Relaxed structures from a DFT study of interstitial H in amorphous Ga-Sn oxide (Ga:Sn = 1:1)

They can include metastable forms and reference structures, such as a clean host or a free molecule. Learned potentials proposed many of the starting structures, and made any amorphous part.

A periodic cell (Ga28HO98Sn28, charge +1), relaxed in r2SCAN:
155
Lattice="12.4645 0 0 0 12.4645 0 0 0 12.4645" pbc="T T T"
O 5.834 2.77 0.032
Ga 5.491 8.206 0.005
Sn 0.377 8.026 0.293
O 3.414 1.393 0.4
O 1.218 3.582 0.737
O 10.601 4.308 0.687
Sn 5.663 4.771 0.678
O 1.622 6.587 0.793
Sn 10.204 0.249 0.941
O 1.206 9.758 0.922
Ga 5.221 1.406 1.037
O 3.694 4.404 1.027
O 6.315 9.545 0.984
H 2.917 12.269 1.032
O 5.239 6.695 1.086
O 11.671 11.504 1.125
Ga 9.038 5.169 1.306
Ga 8.125 9.963 1.301
O 9.204 8.445 1.425
Sn 11.871 2.954 1.497
O 3.03 11.742 1.848
O 8.657 11.723 1.784
O 7.309 4.531 1.902
O 3.952 8.792 1.897
O 5.779 12.382 1.935
Sn 2.646 2.827 1.964
Ga 2.583 9.934 2.036
O 11.89 8.347 2.144
O 10.484 1.706 2.335
O 0.913 1.849 2.573
Sn 12.194 10.37 2.576
O 4.361 2.019 2.653
Ga 5.535 9.723 2.669
O 9.685 5.996 2.846
Sn 4.212 7.001 2.939
O 7.818 1.773 3.02
O 12.089 4.511 2.986
Sn 10.151 7.981 3.175
O 7.249 10.265 3.338
Sn 7.461 12.294 3.337
Sn 4.155 0.122 3.365
O 2.301 6.828 3.421
Ga 7.308 3.491 3.505
O 1.502 10.119 3.529
O 4.952 5.345 3.638
O 5.723 8.136 3.627
O 2.598 3.795 3.745
O 10.525 9.96 3.689
O 4.426 10.67 3.897
Ga 9.628 1.834 3.972
Sn 1.273 5.261 4.014
O 9.117 3.663 4.078
O 12.101 12.007 4.094
Ga 0.524 1.17 4.271
Sn 10.598 5.015 4.479
O 8.647 7.978 4.532
O 9.113 0.104 4.584
O 5.855 0.309 4.612
O 2.597 0.43 4.568
O 5.968 3.235 4.702
O 11.274 2.129 4.825
O 11.151 7.068 4.814
Ga 6.949 8.663 4.88
Sn 4.227 4.316 5.179
Ga 1.482 9.967 5.338
Sn 10.594 11.255 5.321
O 12.405 4.744 5.446
O 1.258 8.151 5.608
Ga 4.795 11.006 5.79
Ga 5.641 1.696 5.901
O 2.417 5.296 5.898
O 0.989 1.812 6.002
O 12.171 10.039 6.014
O 6.378 10.109 5.972
O 3.913 2.527 6.126
Ga 8.791 6.975 6.147
O 4.322 7.509 6.09
O 7.013 7.345 6.234
O 3.072 10.347 6.229
Ga 2.72 1.079 6.338
O 9.5 5.263 6.304
O 9.327 10.296 6.498
Sn 11.859 8.06 6.646
Sn 11.539 2.029 6.824
Sn 2.547 7.27 6.819
O 10.978 0.043 6.936
O 4.695 0.182 6.856
O 5.162 5.008 6.915
O 6.779 2.421 7.111
Ga 0.811 4.851 7.119
O 9.629 2.613 7.167
Ga 7.708 10.639 7.198
Ga 5.612 6.894 7.323
O 9.944 7.772 7.302
O 0.565 6.636 7.523
O 2.157 12.307 7.66
O 7.309 12.337 7.764
O 11.772 3.951 7.878
Ga 6.502 4.136 7.911
Ga 9.762 4.316 8.037
Ga 2.96 10.548 8.133
Ga 8.175 1.679 8.188
O 2.371 8.764 8.322
O 1.88 3.832 8.41
O 7.579 9.221 8.422
O 6.984 5.958 8.541
O 3.015 6.272 8.517
O 12.405 1.563 8.608
O 11.614 9.008 8.557
O 4.768 10.631 8.613
Ga 9.586 8.952 8.727
Ga 10.552 12.096 8.694
O 4.997 7.848 8.844
O 8.037 3.565 8.938
Sn 5.577 0.019 8.957
O 9.593 1.074 9.309
O 5.293 3.611 9.303
Sn 3.6 4.596 9.313
O 9.461 10.761 9.314
Sn 1.211 0.17 9.361
O 9.723 5.511 9.516
Sn 0.369 3.235 9.699
Sn 6.019 9.311 9.736
O 12 11.609 9.738
O 3.893 0.726 9.827
O 6.823 1.357 9.794
O 1.968 10.815 9.821
Sn 3.199 7.792 9.966
Sn 0.252 9.669 10.042
Sn 7.907 6.39 10.311
O 9.284 7.948 10.262
O 10.952 3.345 10.36
O 6.614 11.162 10.374
O 1.358 1.615 10.703
Sn 6.916 3.114 10.711
O 1.388 8.175 10.845
Ga 8.435 11.301 10.787
O 2.992 3.591 10.931
O 0.46 4.923 10.868
Ga 9.888 1.922 11.015
O 3.523 6.031 10.957
Ga 3.181 1.778 11.1
O 6.742 7.893 11.091
O 4.376 8.977 11.169
O 6.476 5.04 11.316
Sn 10.767 5.189 11.279
O 9.165 0.255 11.704
O 8.588 3.01 11.695
O 11.594 9.375 11.669
Ga 9.923 8.467 11.966
O 8.773 9.998 12.013
Sn 2.133 5.087 12.142
O 8.89 5.938 12.084
O 11.227 6.947 12.143
O 11.281 1.672 12.394

A periodic cell (Ga28HO98Sn28, charge +1), relaxed in HSE06:
155
Lattice="12.4645 0 0 0 12.4645 0 0 0 12.4645" pbc="T T T"
O 5.829 2.775 0.032
Ga 5.505 8.193 0
Sn 0.369 8.027 0.284
O 3.394 1.393 0.397
O 10.603 4.313 0.689
Sn 5.659 4.766 0.681
O 1.216 3.587 0.758
O 1.596 6.583 0.767
Sn 10.224 0.254 0.942
O 1.198 9.742 0.934
Ga 5.197 1.411 1.022
O 3.694 4.394 1.018
O 6.309 9.526 0.99
H 2.924 12.27 1.047
O 5.223 6.687 1.085
O 11.679 11.511 1.155
Ga 9.039 5.173 1.307
Ga 8.117 9.97 1.316
O 9.202 8.454 1.435
Sn 11.87 2.962 1.502
O 3.065 11.733 1.848
O 8.666 11.743 1.766
O 7.304 4.536 1.901
O 3.942 8.793 1.931
O 5.787 12.411 1.928
Sn 2.64 2.827 1.969
Ga 2.577 9.94 2.036
O 11.868 8.35 2.13
O 10.498 1.709 2.333
O 0.909 1.865 2.584
O 4.343 2.013 2.637
Sn 12.188 10.352 2.578
Ga 5.537 9.72 2.676
O 9.692 6.003 2.844
Sn 4.205 7.003 2.938
O 7.839 1.785 3.032
O 12.094 4.511 2.998
Sn 10.14 7.986 3.176
O 7.25 10.292 3.296
Sn 7.471 12.309 3.315
Sn 4.178 0.129 3.365
O 2.301 6.798 3.407
Ga 7.322 3.498 3.51
O 1.49 10.117 3.528
O 5.712 8.136 3.635
O 2.606 3.797 3.741
O 4.934 5.362 3.654
O 10.537 9.95 3.699
O 4.444 10.687 3.903
Ga 9.633 1.839 3.964
Sn 1.285 5.245 4.018
O 9.135 3.677 4.078
O 12.102 11.996 4.104
Ga 0.504 1.167 4.269
Sn 10.607 5.031 4.472
O 8.63 7.978 4.526
O 9.124 0.1 4.558
O 5.877 0.334 4.588
O 2.623 0.435 4.557
O 5.971 3.243 4.693
O 11.269 2.124 4.835
O 11.126 7.08 4.82
Ga 6.924 8.626 4.905
Sn 4.239 4.318 5.184
Ga 1.479 9.961 5.336
Sn 10.593 11.257 5.316
O 12.409 4.771 5.441
O 1.267 8.151 5.624
Ga 4.79 11.001 5.792
Ga 5.646 1.696 5.895
O 2.424 5.295 5.897
O 0.978 1.788 5.996
O 12.168 10.029 6.011
O 6.38 10.105 5.958
O 3.92 2.529 6.115
Ga 8.812 6.982 6.136
O 4.326 7.512 6.113
O 3.06 10.36 6.234
Ga 2.724 1.081 6.32
O 9.52 5.273 6.299
O 7.029 7.332 6.258
O 9.326 10.33 6.502
Sn 11.868 8.066 6.649
O 4.71 0.173 6.836
Sn 11.53 2.025 6.821
Sn 2.555 7.268 6.826
O 10.974 0.045 6.93
O 5.189 5.012 6.892
O 6.774 2.424 7.112
Ga 0.808 4.86 7.119
O 9.634 2.619 7.186
Ga 7.7 10.64 7.193
Ga 5.615 6.885 7.337
O 9.955 7.797 7.287
O 0.573 6.643 7.517
O 2.19 12.337 7.676
O 7.3 12.331 7.78
O 11.775 3.948 7.87
Ga 6.484 4.133 7.923
Ga 9.765 4.321 8.034
Ga 2.968 10.554 8.137
Ga 8.161 1.69 8.201
O 2.399 8.759 8.324
O 1.864 3.853 8.427
O 7.576 9.233 8.424
O 3.043 6.269 8.51
O 12.394 1.571 8.596
O 6.978 5.952 8.567
O 11.625 8.996 8.562
O 4.772 10.636 8.625
Ga 9.585 8.946 8.731
Ga 10.528 12.09 8.681
O 8.02 3.568 8.944
O 5.002 7.851 8.851
Sn 5.588 0.01 8.973
Sn 1.179 0.166 9.33
O 9.581 1.069 9.305
O 5.27 3.641 9.313
Sn 3.572 4.597 9.34
O 9.464 10.748 9.321
O 9.721 5.495 9.526
Sn 0.357 3.233 9.69
Sn 6.021 9.307 9.735
O 11.989 11.601 9.705
O 6.811 1.373 9.787
O 1.941 10.822 9.793
O 3.939 0.72 9.857
Sn 3.201 7.79 9.963
Sn 0.248 9.669 10.039
Sn 7.909 6.383 10.314
O 9.277 7.941 10.262
O 10.954 3.341 10.368
O 6.625 11.15 10.373
O 1.361 1.607 10.656
Sn 6.911 3.116 10.715
O 1.396 8.198 10.841
Ga 8.444 11.287 10.796
O 2.973 3.581 10.941
O 0.451 4.898 10.879
O 3.48 6.024 10.95
Ga 9.886 1.914 11.012
Ga 3.171 1.765 11.093
O 6.744 7.885 11.08
O 4.384 8.952 11.165
O 6.483 5.031 11.333
Sn 10.768 5.183 11.282
O 9.214 0.229 11.696
O 8.574 2.978 11.69
O 11.598 9.37 11.662
Ga 9.921 8.468 11.965
O 8.764 9.985 12.023
Sn 2.118 5.075 12.149
O 8.894 5.92 12.076
O 11.226 6.949 12.121
O 11.281 1.684 12.407

A periodic cell (Ga28HO98Sn28, charge -1), relaxed in r2SCAN:
155
Lattice="12.4645 0 0 0 12.4645 0 0 0 12.4645" pbc="T T T"
Ga 5.44 8.178 0.003
Sn 0.312 8.039 0.292
O 3.412 1.589 0.646
O 10.544 4.307 0.698
O 1.115 3.613 0.78
O 1.558 6.62 0.799
Ga 5.329 1.46 0.922
Sn 5.617 4.779 0.914
O 1.113 9.77 0.894
Sn 10.112 0.258 0.998
O 6.243 9.538 0.977
O 3.565 4.479 1.069
O 5.151 6.717 1.111
O 11.499 11.42 1.129
Ga 9.058 5.271 1.336
Ga 8.056 9.954 1.327
O 9.153 8.444 1.446
Sn 11.8 2.944 1.545
O 3.035 11.725 1.682
O 5.743 2.995 1.819
O 8.544 11.732 1.795
O 3.851 8.777 1.903
Ga 2.548 10.037 1.928
O 5.714 0.061 2.018
Sn 2.575 2.834 1.968
O 7.398 4.834 2.002
O 11.843 8.356 2.156
O 10.447 1.681 2.407
O 0.847 1.868 2.627
Sn 12.168 10.374 2.586
Ga 5.444 9.701 2.657
O 9.787 6.047 2.856
Sn 4.098 7.023 2.946
H 3.864 1.839 3.047
O 12.043 4.472 3.041
O 7.848 1.715 3.123
Sn 3.926 0.044 3.218
Sn 10.131 8.009 3.211
Ga 7.104 3.399 3.251
O 7.185 10.235 3.32
Sn 7.376 12.27 3.395
O 2.204 6.777 3.456
O 1.474 10.086 3.498
O 4.876 5.358 3.592
O 5.653 8.12 3.625
O 10.496 9.966 3.721
O 2.582 3.756 3.767
O 4.4 10.663 3.887
O 9.072 3.674 4.045
Ga 9.567 1.847 4.055
Sn 1.22 5.197 4.063
O 12.062 12 4.098
Ga 0.497 1.151 4.315
Sn 10.528 4.994 4.506
O 8.592 7.965 4.533
O 9.07 0.058 4.642
O 2.472 0.303 4.636
O 5.85 3.163 4.599
O 5.747 0.242 4.657
O 11.236 2.072 4.9
O 11.095 7.088 4.886
Ga 6.883 8.635 4.874
Sn 4.217 4.302 5.158
Ga 1.5 9.99 5.309
Sn 10.581 11.261 5.361
O 12.342 4.744 5.501
O 1.245 8.169 5.614
Ga 4.821 11.098 5.718
Ga 5.6 1.7 5.866
O 2.384 5.251 5.913
O 0.979 1.852 6.033
O 4.296 7.47 6.049
O 6.353 10.099 5.957
O 12.18 10.053 6.009
O 3.867 2.519 6.137
Ga 8.79 6.999 6.164
O 3.109 10.339 6.193
O 9.44 5.258 6.338
O 7.009 7.388 6.291
Ga 2.684 1.05 6.354
O 9.348 10.245 6.54
Sn 11.856 8.082 6.656
O 5.25 5.026 6.798
Sn 2.523 7.234 6.787
O 4.657 0.209 6.907
Sn 11.554 2.005 6.897
O 10.992 0.022 7.003
O 6.817 2.443 6.993
O 9.621 2.579 7.175
Ga 0.749 4.832 7.183
Ga 7.699 10.614 7.163
Ga 5.573 6.89 7.313
O 9.949 7.753 7.346
O 0.561 6.634 7.534
O 2.096 12.254 7.645
O 7.286 12.302 7.675
Ga 6.499 4.118 7.849
O 11.729 3.915 7.936
Ga 9.721 4.285 8.048
Ga 8.156 1.627 8.124
Ga 2.95 10.518 8.076
O 2.356 8.735 8.275
O 1.824 3.864 8.484
O 3.1 6.263 8.464
O 7.593 9.255 8.456
O 6.921 5.949 8.588
O 11.624 9.049 8.556
O 4.747 10.617 8.617
O 0.03 1.532 8.672
Ga 9.596 8.985 8.729
O 4.984 7.883 8.818
Ga 10.647 12.127 8.798
Sn 5.509 0.015 8.913
O 8 3.577 8.92
O 5.232 3.62 9.197
O 9.59 1.075 9.324
Sn 3.548 4.604 9.375
O 9.536 10.773 9.378
Sn 1.437 0.199 9.475
O 6.82 1.364 9.549
O 9.718 5.499 9.516
Sn 6.007 9.318 9.742
O 3.716 0.688 9.788
Sn 0.376 3.166 9.816
O 2.029 10.752 9.812
O 12.122 11.669 9.811
Sn 3.167 7.811 9.935
Sn 0.254 9.714 10.055
Sn 7.904 6.383 10.293
O 9.259 7.954 10.256
O 10.916 3.315 10.419
O 6.595 11.18 10.356
Sn 6.767 3.044 10.649
O 1.445 1.639 10.832
O 1.35 8.181 10.828
Ga 8.414 11.289 10.784
O 0.414 4.921 10.894
O 3.422 6.068 10.944
Ga 9.793 1.916 11.043
O 2.965 3.609 10.983
O 6.699 7.844 11.09
Ga 3.42 1.819 11.242
O 4.356 8.968 11.155
Sn 10.749 5.181 11.286
O 6.282 4.85 11.484
O 11.539 9.359 11.636
O 9.125 0.226 11.723
O 5.375 1.968 11.65
O 8.398 2.891 11.713
O 8.838 5.885 12.038
Ga 9.871 8.485 11.969
O 8.682 9.973 12.02
Sn 2.086 5.098 12.188
O 11.153 6.943 12.181
O 11.182 1.673 12.447

A periodic cell (Ga28HO98Sn28, charge -1), relaxed in HSE06:
155
Lattice="12.4645 0 0 0 12.4645 0 0 0 12.4645" pbc="T T T"
Sn 0.306 8.04 0.284
O 3.397 1.596 0.648
O 10.546 4.317 0.697
O 1.104 3.611 0.791
O 1.525 6.609 0.773
Ga 5.31 1.471 0.931
Sn 5.597 4.775 0.925
O 1.108 9.752 0.912
Sn 10.127 0.26 0.999
O 6.242 9.514 0.984
O 3.55 4.471 1.068
O 5.139 6.712 1.119
O 11.514 11.438 1.162
Ga 9.05 5.271 1.33
Ga 8.05 9.964 1.334
Sn 11.792 2.952 1.548
O 9.154 8.459 1.45
O 3.056 11.713 1.69
O 5.729 3.004 1.827
O 8.55 11.75 1.783
O 3.843 8.777 1.943
Ga 2.542 10.035 1.936
O 5.715 0.08 2.023
Sn 2.559 2.83 1.967
O 7.392 4.826 1.996
O 11.823 8.359 2.142
O 10.448 1.686 2.401
O 0.836 1.883 2.635
Sn 12.162 10.357 2.591
Ga 5.445 9.699 2.663
O 9.786 6.054 2.847
H 3.872 1.835 3.039
O 12.05 4.474 3.046
Sn 4.098 7.027 2.957
O 7.849 1.727 3.139
Sn 3.933 0.045 3.216
Ga 7.095 3.401 3.249
Sn 10.12 8.012 3.207
O 7.182 10.261 3.29
O 2.21 6.747 3.444
Sn 7.379 12.283 3.383
O 1.461 10.089 3.502
O 4.86 5.369 3.61
O 5.647 8.124 3.64
O 10.509 9.954 3.731
O 2.591 3.75 3.759
O 4.415 10.68 3.892
Ga 9.572 1.853 4.048
O 9.099 3.685 4.043
Sn 1.235 5.179 4.063
O 12.062 11.989 4.11
Ga 0.48 1.147 4.312
Sn 10.539 5.008 4.495
O 8.584 7.968 4.529
O 9.08 0.055 4.617
O 2.487 0.315 4.625
O 5.855 3.176 4.608
O 5.765 0.253 4.653
O 11.231 2.062 4.909
O 11.078 7.095 4.885
Ga 6.871 8.614 4.896
Sn 4.224 4.303 5.168
Ga 1.5 9.983 5.311
Sn 10.581 11.262 5.357
O 12.349 4.764 5.489
O 1.258 8.168 5.629
Ga 4.829 11.107 5.716
Ga 5.604 1.701 5.865
O 2.393 5.247 5.909
O 6.361 10.101 5.949
O 0.966 1.838 6.027
O 12.178 10.04 6.004
O 3.871 2.517 6.128
O 4.296 7.465 6.068
Ga 8.808 7.003 6.153
O 3.104 10.355 6.192
Ga 2.679 1.058 6.338
O 9.461 5.268 6.332
O 7.024 7.379 6.306
O 9.347 10.271 6.542
Sn 11.866 8.084 6.649
O 5.265 5.026 6.793
Sn 2.529 7.227 6.796
O 4.676 0.202 6.906
Sn 11.546 1.998 6.895
O 10.989 0.023 6.999
O 6.81 2.445 7
O 9.623 2.577 7.196
Ga 0.742 4.835 7.179
Ga 7.696 10.62 7.165
Ga 5.578 6.883 7.321
O 9.961 7.777 7.327
O 0.565 6.636 7.521
O 2.122 12.277 7.649
O 7.283 12.299 7.7
O 11.73 3.907 7.922
Ga 6.485 4.112 7.867
Ga 9.721 4.285 8.041
Ga 8.14 1.635 8.139
Ga 2.959 10.521 8.074
O 2.384 8.729 8.276
O 1.808 3.882 8.498
O 3.116 6.259 8.464
O 7.596 9.264 8.458
O 6.93 5.946 8.607
O 11.64 9.042 8.555
O 4.75 10.616 8.628
O 0.022 1.536 8.662
Ga 9.607 8.993 8.719
O 4.992 7.88 8.823
Ga 10.639 12.13 8.793
Sn 5.505 0.009 8.916
O 7.986 3.577 8.931
O 5.213 3.649 9.211
O 9.576 1.068 9.327
Sn 3.524 4.606 9.392
O 9.543 10.77 9.379
Sn 1.427 0.199 9.458
O 6.784 1.378 9.543
O 9.731 5.492 9.513
Sn 6.011 9.312 9.738
O 3.726 0.675 9.797
Sn 0.362 3.162 9.805
O 2.013 10.758 9.786
O 12.124 11.665 9.787
Sn 3.171 7.809 9.933
Sn 0.256 9.717 10.048
O 9.273 7.962 10.246
Sn 7.938 6.4 10.272
O 10.915 3.312 10.423
O 6.604 11.166 10.351
Sn 6.749 3.041 10.66
O 1.446 1.641 10.795
O 1.362 8.207 10.824
Ga 8.42 11.281 10.786
O 0.404 4.897 10.902
O 3.379 6.062 10.936
Ga 9.786 1.911 11.043
O 2.956 3.604 10.991
O 6.715 7.836 11.075
Ga 3.42 1.813 11.238
O 4.374 8.937 11.15
Sn 10.752 5.176 11.286
O 6.255 4.817 11.518
O 11.551 9.361 11.63
O 9.166 0.204 11.719
O 5.366 1.961 11.659
O 8.376 2.855 11.707
O 8.835 5.859 12.015
Ga 9.878 8.498 11.964
O 8.679 9.969 12.024
Sn 2.072 5.085 12.192
O 11.149 6.949 12.154
O 11.175 1.686 12.459
Ga 5.468 8.158 12.459

A periodic cell (Ga28HO98Sn28, charge +1), relaxed in r2SCAN:
155
Lattice="12.4645 0 0 0 12.4645 0 0 0 12.4645" pbc="T T T"
Ga 5.446 8.229 0.014
O 5.88 2.789 0.088
Sn 0.368 8.02 0.305
O 3.465 1.547 0.389
O 10.555 4.372 0.659
Sn 5.662 4.79 0.696
O 1.201 3.555 0.802
O 1.569 6.551 0.815
Sn 10.25 0.242 0.951
Ga 5.232 1.383 1.049
O 3.682 4.447 1.01
O 6.295 9.554 0.983
O 1.183 9.741 0.951
O 5.21 6.711 1.088
Ga 9.005 5.235 1.305
Ga 8.101 9.967 1.333
O 11.889 11.758 1.322
O 9.176 8.438 1.44
Sn 11.794 3.031 1.45
O 8.724 11.715 1.811
O 2.994 11.858 1.839
Sn 2.739 2.827 1.904
O 7.308 4.57 1.927
O 3.912 8.825 1.889
O 5.829 12.368 1.922
H 0.874 0.772 2.024
Ga 2.619 10.111 1.975
O 11.852 8.324 2.137
O 10.497 1.741 2.326
O 0.95 1.615 2.529
Sn 12.234 10.319 2.576
O 4.399 2.006 2.686
Ga 5.51 9.729 2.666
O 9.68 6.006 2.858
Sn 4.15 7.036 2.923
O 7.847 1.777 3.029
O 12.061 4.437 2.99
Sn 10.124 7.996 3.193
Sn 4.081 0.076 3.32
O 7.249 10.266 3.311
Sn 7.45 12.303 3.329
O 2.247 6.802 3.418
Ga 7.334 3.488 3.505
O 1.519 10.064 3.53
O 4.844 5.337 3.596
O 5.7 8.127 3.614
O 2.505 3.684 3.713
O 10.542 9.97 3.68
O 4.449 10.656 3.939
Ga 9.662 1.821 3.982
Sn 1.262 5.212 3.992
O 9.142 3.649 4.098
O 12.16 11.96 4.188
Ga 0.599 1.085 4.412
Sn 10.573 5.033 4.497
O 8.62 7.997 4.546
O 9.123 0.098 4.583
O 5.83 0.316 4.597
O 2.567 0.438 4.625
O 5.992 3.279 4.706
O 11.322 2.072 4.838
O 11.116 7.074 4.831
Ga 6.907 8.655 4.885
Sn 4.228 4.323 5.182
Ga 1.468 9.963 5.335
Sn 10.596 11.247 5.339
O 12.383 4.75 5.431
O 1.237 8.143 5.616
Ga 4.784 11.019 5.794
Ga 5.645 1.705 5.862
O 2.402 5.264 5.873
O 12.155 10.019 6.047
O 6.369 10.112 5.975
O 1.016 1.851 6.087
O 3.927 2.54 6.115
O 4.304 7.487 6.079
Ga 8.772 6.991 6.16
O 6.988 7.341 6.238
O 3.056 10.348 6.238
O 9.47 5.272 6.313
Ga 2.759 1.078 6.395
O 9.32 10.301 6.518
Sn 11.85 8.055 6.671
Sn 11.527 2.025 6.847
Sn 2.529 7.26 6.809
O 4.668 0.198 6.858
O 5.146 5.009 6.921
O 10.973 0.038 6.96
O 6.751 2.416 7.116
Ga 0.797 4.83 7.106
O 9.611 2.61 7.161
Ga 7.692 10.641 7.202
Ga 5.589 6.895 7.333
O 9.93 7.776 7.316
O 0.554 6.614 7.524
O 2.133 12.301 7.683
O 7.284 12.339 7.77
O 11.752 3.947 7.872
Ga 6.475 4.13 7.92
Ga 9.732 4.314 8.037
Ga 2.933 10.542 8.136
Ga 8.149 1.68 8.188
O 2.351 8.755 8.319
O 1.856 3.833 8.413
O 7.558 9.227 8.429
O 6.951 5.96 8.55
O 3.009 6.272 8.505
O 12.371 1.554 8.643
O 11.595 8.997 8.595
O 4.744 10.645 8.622
Ga 9.567 8.96 8.736
Ga 10.534 12.1 8.714
O 4.973 7.862 8.841
O 8.015 3.564 8.939
Sn 5.555 0.03 8.964
O 9.561 1.077 9.313
O 5.267 3.615 9.319
Sn 3.575 4.602 9.317
O 9.444 10.765 9.331
Sn 1.193 0.164 9.385
O 9.684 5.529 9.502
Sn 0.351 3.232 9.708
Sn 5.991 9.326 9.74
O 3.863 0.747 9.809
O 6.799 1.364 9.811
O 1.938 10.8 9.828
O 11.973 11.619 9.776
Sn 3.171 7.8 9.963
Sn 0.214 9.68 10.083
O 10.921 3.362 10.345
Sn 7.864 6.415 10.312
O 9.254 7.964 10.272
O 6.601 11.173 10.382
O 1.335 1.612 10.724
Sn 6.896 3.121 10.73
Ga 8.419 11.3 10.807
O 2.931 3.601 10.92
O 0.427 4.908 10.894
O 1.356 8.174 10.858
Ga 9.87 1.928 11.007
O 3.483 6.041 10.955
Ga 3.162 1.783 11.098
O 6.705 7.911 11.096
Sn 10.731 5.219 11.246
O 4.34 8.988 11.163
O 6.46 5.051 11.323
O 9.218 0.237 11.711
O 8.58 3.013 11.693
O 11.566 9.419 11.732
Ga 9.897 8.47 11.98
O 8.757 10.007 12.041
Sn 2.104 5.082 12.144
O 8.859 5.985 12.08
O 11.216 6.969 12.105
O 11.279 1.706 12.387

A periodic cell (Ga28HO98Sn28, charge +1), relaxed in HSE06:
155
Lattice="12.4645 0 0 0 12.4645 0 0 0 12.4645" pbc="T T T"
Ga 5.463 8.218 0.012
O 5.868 2.793 0.084
Sn 0.36 8.021 0.296
O 3.444 1.553 0.387
O 10.553 4.378 0.657
Sn 5.657 4.784 0.695
O 1.195 3.556 0.82
O 1.54 6.544 0.789
Sn 10.264 0.25 0.955
Ga 5.209 1.386 1.036
O 3.68 4.438 1.001
O 6.291 9.535 0.992
O 1.177 9.724 0.968
O 5.199 6.702 1.088
Ga 9.003 5.242 1.304
Ga 8.096 9.976 1.343
O 11.871 11.736 1.335
O 9.174 8.448 1.448
Sn 11.788 3.044 1.452
O 8.729 11.735 1.793
O 3.029 11.842 1.846
Sn 2.735 2.829 1.905
O 7.303 4.574 1.922
O 3.906 8.825 1.923
O 5.838 12.394 1.913
H 0.89 0.781 2.032
Ga 2.613 10.109 1.983
O 11.83 8.327 2.122
O 10.518 1.745 2.327
O 0.962 1.615 2.54
Sn 12.227 10.303 2.575
O 4.382 2.001 2.672
Ga 5.513 9.729 2.676
O 9.685 6.013 2.853
Sn 4.148 7.037 2.922
O 7.871 1.789 3.037
O 12.066 4.439 2.995
Sn 10.113 8.002 3.193
Sn 4.098 0.081 3.321
O 7.248 10.296 3.276
Sn 7.457 12.321 3.307
O 2.251 6.777 3.401
Ga 7.349 3.495 3.508
O 1.502 10.069 3.532
O 4.829 5.352 3.613
O 5.689 8.13 3.627
O 2.51 3.689 3.703
O 10.554 9.959 3.69
O 4.465 10.674 3.949
Ga 9.673 1.825 3.977
Sn 1.277 5.201 3.994
O 9.161 3.662 4.096
O 12.157 11.955 4.199
Ga 0.599 1.075 4.414
Sn 10.584 5.047 4.487
O 8.603 7.996 4.537
O 9.136 0.095 4.557
O 5.85 0.343 4.57
O 2.583 0.441 4.617
O 5.998 3.288 4.696
O 11.322 2.072 4.848
O 11.092 7.085 4.835
Ga 6.884 8.621 4.913
Sn 4.244 4.329 5.191
Ga 1.461 9.958 5.336
Sn 10.593 11.25 5.333
O 12.391 4.778 5.42
O 1.246 8.143 5.633
Ga 4.775 11.011 5.8
Ga 5.651 1.707 5.853
O 2.412 5.264 5.872
O 12.149 10.008 6.045
O 6.366 10.107 5.968
O 1.01 1.827 6.088
O 3.935 2.544 6.1
Ga 8.793 6.997 6.146
O 4.309 7.493 6.106
O 3.039 10.359 6.248
O 9.492 5.281 6.307
O 7.006 7.33 6.264
Ga 2.771 1.077 6.382
O 9.315 10.335 6.519
Sn 11.857 8.059 6.673
O 4.674 0.19 6.834
Sn 11.52 2.021 6.843
Sn 2.537 7.261 6.82
O 5.175 5.015 6.9
O 10.969 0.04 6.953
O 6.746 2.418 7.116
Ga 0.796 4.839 7.102
O 9.616 2.615 7.182
Ga 7.683 10.643 7.199
Ga 5.594 6.888 7.349
O 9.939 7.8 7.3
O 0.562 6.62 7.517
O 2.167 12.329 7.707
O 7.271 12.334 7.785
O 11.757 3.944 7.861
Ga 6.458 4.126 7.932
Ga 9.735 4.318 8.031
Ga 2.939 10.549 8.146
Ga 8.135 1.691 8.2
O 2.376 8.751 8.326
O 1.842 3.854 8.429
O 7.554 9.238 8.433
O 3.038 6.269 8.5
O 12.354 1.561 8.633
O 6.944 5.955 8.576
O 11.604 8.982 8.598
O 4.748 10.65 8.636
Ga 9.566 8.954 8.738
Ga 10.51 12.094 8.698
O 7.998 3.569 8.944
O 4.979 7.866 8.851
Sn 5.569 0.02 8.984
O 9.547 1.069 9.31
O 5.245 3.644 9.329
Sn 3.548 4.603 9.343
O 9.444 10.753 9.333
Sn 1.157 0.159 9.358
O 9.684 5.514 9.509
Sn 0.339 3.231 9.697
Sn 5.995 9.322 9.742
O 11.959 11.605 9.743
O 3.913 0.742 9.842
O 6.789 1.381 9.803
O 1.91 10.809 9.807
Sn 3.175 7.797 9.963
Sn 0.213 9.676 10.076
Sn 7.866 6.41 10.315
O 9.249 7.956 10.27
O 10.922 3.358 10.352
O 6.612 11.162 10.383
O 1.338 1.606 10.677
Sn 6.891 3.123 10.734
Ga 8.431 11.288 10.814
O 2.912 3.593 10.929
O 0.417 4.885 10.902
O 3.44 6.033 10.949
O 1.366 8.195 10.857
Ga 9.868 1.919 11.004
Ga 3.151 1.771 11.093
O 6.708 7.904 11.087
Sn 10.731 5.215 11.246
O 4.35 8.964 11.162
O 6.466 5.042 11.338
O 9.265 0.213 11.703
O 8.566 2.981 11.689
O 11.572 9.409 11.718
Ga 9.896 8.471 11.978
O 8.75 9.995 12.048
Sn 2.086 5.069 12.15
O 8.861 5.969 12.07
O 11.213 6.969 12.086
O 11.278 1.718 12.401
